transition-state theory on ωB97M-V//r2SCAN+rVV10 predicts that the reaction O-H* + RuCp2 → O-Ru(C5H5)* + CpH (RuCp2 = bis(cyclopentadienyl)ruthenium) on amorphous SiO2 film surface with an areal OH density of 4.1/nm² (1.45 nm² surface unit cell, gas-phase pressure of 10 Pa) (remark: r2SCAN+rVV10 missed its lab check on sticking probabilities; includes a surface proton's move; one patch of a glass that a learned potential made; the reference surface relaxed to a lower form; the slab has a lower form) has a decadic logarithm of the reverse reaction rate constant, k in s⁻¹, at 250 °C of 11.6.

transition-state theory on ωB97M-V//r2SCAN+rVV10 gives the reaction [C2H5O]* + Hf(NMe2)4 → NMe2* + [C2H5O]Hf(NMe2)3 (Hf(NMe2)4 = tetrakis(dimethylamido)hafnium) at a full inhibitor layer of ethanol (bound by EtOH + OH* → C2H5O* + H2O; 4.5 per nm²) on hydroxylated m-ZrO2(-111) with 4.5 bridging OH/nm² (1.33 nm² surface unit cell, gas-phase pressure of 10 Pa) (remark: not checked against measurements; from a constrained structure, not a true saddle; other bonds change too; with estimated vibrations) a decadic logarithm of the reverse reaction rate constant, k in s⁻¹, at 250 °C of 8.5.

transition-state theory on rev-vdW-DF2//r2SCAN+rVV10 gives the reaction [C4H9S]* + MoCl5 → Cl* + [C4H9S]MoCl4 at a full inhibitor layer of butanethiol (bound by BuSH + OH* → C4H9S* + H2O; 3.1 per nm²) on amorphous Ta2O5 film surface with an areal OH density of 4.7/nm² (1.27 nm² surface unit cell, gas-phase pressure of 10 Pa) (remark: not checked against measurements; a higher saddle may lie on the way; from a constrained structure, not a true saddle; in the adsorbed product the ligand only bridges to the surface; one patch of a glass that a learned potential made; the products lie above the transition state; the slab has a lower form; with estimated vibrations) a decadic logarithm of the reverse reaction rate constant, k in s⁻¹, at 400 °C of 12.5.

transition-state theory on rev-vdW-DF2//r2SCAN+rVV10 gives the reaction Hf(NO3)4 → HfN4O12* (with its ring open) at a full inhibitor layer of bis(dimethylamino)dimethylsilane (bound by SiMe2(NMe2)2 → SiC4H12N* + C2H6N*; 1.3 per nm²) on clean W(110) (1.48 nm² surface unit cell, gas-phase pressure of 10 Pa) (remark: not checked against measurements; a product has no bond to the surface, and might desorb; other bonds change too; with estimated vibrations) a decadic logarithm of the reverse reaction rate constant, k in s⁻¹, at 250 °C of -55.3.

transition-state theory on optB88-vdW//r2SCAN+rVV10 gives the reaction O-H* + MoOCl4 → O-MoOCl3* + HCl on disordered RuO2 layer on Ru(0001), with 3.8 OH per nm² (a model of ruthenium's native oxide) (1.57 nm² cell, gas at 10 Pa) (remark: r2SCAN+rVV10 missed its lab check on sticking probabilities; its electronic state is in doubt; one patch of a glass that a learned potential made; other bonds change too; with estimated vibrations) a decadic logarithm of the reverse reaction rate constant, k in s⁻¹, at 250 °C of 8.2 and a log10 of the reactive sticking coefficient at 250 °C of 0.0.

transition-state theory on r2SCAN+rVV10 gives the reaction Mo(CO)6 → Mo(CO)5* + CO* at a full inhibitor layer of (dimethylamino)trimethylsilane (bound by SiMe3(NMe2) → SiC5H14N* + ½ H2; 2.0 per nm²) on clean Mo(110) (1.54 nm² surface unit cell, gas-phase pressure of 10 Pa) (remark: not checked against measurements; from a constrained structure, not a true saddle; the inhibitors move aside, over an unknown barrier; the rate leaves out the wait in a deeper state, so may be far too fast; the top may be a constrained point on the way into the layer; with estimated vibrations) a decadic logarithm of the reverse reaction rate constant, k in s⁻¹, at 250 °C of -30.3 and a log10 of the reactive sticking coefficient at 250 °C of -8.5.

transition-state theory on r2SCAN+rVV10 predicts that the reaction [C2H3O2]* + WCl5 → Cl* + [C2H3O2]WCl4* at a full inhibitor layer of acetic acid (bound by AcOH + OH* → C2H3O2* + H2O; 5.4 per nm²) on amorphous Al2O3 film surface with an areal OH density of 7.2/nm² (1.11 nm² surface unit cell, gas-phase pressure of 10 Pa) (remark: not checked against measurements; from a constrained structure, not a true saddle; one patch of a glass that a learned potential made; other bonds change too; the reference layer relaxed to a lower form; the slab has a lower form; with estimated vibrations) has a decadic logarithm of the reverse reaction rate constant, k in s⁻¹, at 400 °C of 2.8.

transition-state theory on optB88-vdW//r2SCAN+rVV10 gives the reaction MoCl5 → MoCl4* + Cl* at a full inhibitor layer of 3-hexyne (bound by hexyne + H* → C6H11*; 2.7 per nm²) on a-MoO3 surface (4.1 OH nm⁻²) representing the native oxide of molybdenum (1.46 nm² surface unit cell, gas-phase pressure of 10 Pa) (remark: not checked against measurements; a product has no bond to the surface, and might desorb; a surface atom is drawn up, over an unknown barrier; an unconfirmed saddle; may be too low, as electrons probably enter the slab's coarsely sampled conduction band; one patch of a glass that a learned potential made; with estimated vibrations) a decadic logarithm of the reverse reaction rate constant, k in s⁻¹, at 400 °C of 7.1.

transition-state theory on optB88-vdW//r2SCAN+rVV10 gives the reaction RuO4 → RuO3* + O* at a full inhibitor layer of isopropanol (bound by iPrOH → C3H7O* + ½ H2; 5.0 per nm²), less one molecule per cell, on clean (100)-oriented TiN surface (1.78 nm² surface unit cell, gas-phase pressure of 10 Pa) (remark: not checked against measurements; from a constrained structure, not a true saddle; other bonds change too; with estimated vibrations) a decadic logarithm of the reverse reaction rate constant, k in s⁻¹, at 250 °C of 10.5.

transition-state theory on optB88-vdW//r2SCAN+rVV10 predicts that the reaction O-H* + Hf(OiPr)4 → O-Hf(OiPr)3* + iPrOH (Hf(OiPr)4 = tetraisopropoxohafnium) on model native oxide of Cu: Cu2O(100), bridging OH coverage 5.6 per nm² (1.43 nm² surface unit cell, gas-phase pressure of 10 Pa) (remark: r2SCAN+rVV10 missed its lab check on sticking probabilities; crowded by its periodic images) has a decadic logarithm of the reverse reaction rate constant, k in s⁻¹, at 250 °C of 10.9 and a log10 of the reactive sticking coefficient at 250 °C of 0.0.

transition-state theory on optB88-vdW//r2SCAN+rVV10 predicts that the reaction [C5H9O2]* + MoO2Cl2 → Cl* + [C5H9O2]MoO2Cl at a full inhibitor layer of pivalic acid (bound by tBuCOOH + NH2* → C5H9O2* + NH3; 3.4 per nm²) on a-Si3N4 with an areal density of 4.3 per nm² for NH2 and 4.3 per nm² for NH (1.16 nm² surface unit cell, gas-phase pressure of 10 Pa) (remark: not checked against measurements; a higher saddle may lie on the way; an unconfirmed saddle; its edge-sharing tetrahedra may be unusually reactive; one patch of a glass that a learned potential made; the by-product is still bonded; the slab has a lower form; with estimated vibrations) has a decadic logarithm of the reverse reaction rate constant, k in s⁻¹, at 400 °C of 6.4.

transition-state theory on r2SCAN+rVV10 predicts that the reaction AlMe3 → C3H8Al* + H* (by C-H scission; AlMe3 = trimethylaluminium) on bare Ru(0001) (1.01 nm² cell, gas at 10 Pa) (remark: this method missed its lab check on sticking probabilities; a lower path may exist; other bonds change too; with estimated vibrations) has a decadic logarithm of the reverse reaction rate constant, k in s⁻¹, at 250 °C of -0.3.

transition-state theory on optB88-vdW//r2SCAN+rVV10 predicts that the reaction O-H* + Ru(EtCp)2 → O-Ru(EtCp)* + EtCpH (Ru(EtCp)2 = bis(ethylcyclopentadienyl)ruthenium) at a full inhibitor layer of acetic acid (bound by AcOH + OH* → C2H3O2* + H2O; 3.4 per nm²), less one molecule per cell, on a-WO3 surface (4.1 OH nm⁻²) representing the native oxide of tungsten (1.46 nm² surface unit cell, gas-phase pressure of 10 Pa) (remark: not checked against measurements; from a constrained structure, not a true saddle; one patch of a glass that a learned potential made; with estimated vibrations) has a decadic logarithm of the reverse reaction rate constant, k in s⁻¹, at 250 °C of 11.0 and a log10 of the reactive sticking coefficient at 250 °C of -7.4.

transition-state theory on rev-vdW-DF2//r2SCAN+rVV10 gives the reaction [C2H3O2]* + HfI4 → I* + [C2H3O2]HfI3* at a full inhibitor layer of acetic acid (bound by AcOH → C2H3O2* + ½ H2; 6.7 per nm²) on clean Cu(111) (1.48 nm² surface unit cell, gas-phase pressure of 10 Pa) (remark: not checked against measurements; a product has no bond to the surface, and might desorb; the top may be a constrained point on the way into the layer; with estimated vibrations) a decadic logarithm of the reverse reaction rate constant, k in s⁻¹, at 250 °C of -2.0.

transition-state theory on rev-vdW-DF2//r2SCAN+rVV10 predicts that the reaction HfCp2Me2 → C12H15Hf* + H* (by C-H scission; HfCp2Me2 = bis(cyclopentadienyl)dimethylhafnium) on bare C54-TiSi2(001) slab (1.57 nm² surface unit cell, gas-phase pressure of 10 Pa) (remark: this method missed its lab check on sticking probabilities; a lower, reacted state exists; its electronic state is in doubt; other bonds change too; the slab has a lower form) has a decadic logarithm of the reverse reaction rate constant, k in s⁻¹, at 250 °C of 12.6.

transition-state theory on optB88-vdW//r2SCAN+rVV10 gives the reaction [C4H9O3P]H* + Hf(OtBu)4 → [C4H9O3P]Hf(OtBu)3* + tBuOH (Hf(OtBu)4 = tetrakis(tert-butoxo)hafnium) at a full inhibitor layer of butylphosphonic acid (bound by BuPO3H2 + OH* → PC4H10O3* + H2O; 3.3 per nm²), less one molecule per cell, on amorphous HfO2 film surface with an areal OH density of 6.7/nm² (1.19 nm² surface unit cell, gas-phase pressure of 10 Pa) (remark: not checked against measurements; one patch of a glass that a learned potential made; other bonds change too; with estimated vibrations) a decadic logarithm of the reverse reaction rate constant, k in s⁻¹, at 250 °C of 7.3, a −kB d ln k_des/d(1/T) of the gaseous product at 250 °C of 0.88 eV and a lg(k_des/s⁻¹) for gaseous product desorption, T = 250 °C of 10.6.